BeCoI4 (beryllium cobalt iodide) in I-4 by r2SCAN+U+rVV10 → formation energy relative to the convex hull 6 meV/atom, calculated density 4.66 g/cm³, energy of formation including the spin-orbit interaction -0.439 eV per atom